We ran r2SCAN0 on CsHgBiBr3Cl3 (P1) and found that its computed band gap E_g is 4.74 eV.
When TlInZnSiTe4 (I222) is calculated with PBEsol, the heat of formation is -0.21 eV atom⁻¹.
We ran HSE06 on MgRh5 (R32) (at 6 GPa) and found that its lowest zone-center optical phonon frequency (negative if imaginary) is 61.46 cm⁻¹.
When HgCdSTe (P3m1) is calculated with r2SCAN+SOC, the mean atomic volume is 30.1 Å^3/atom.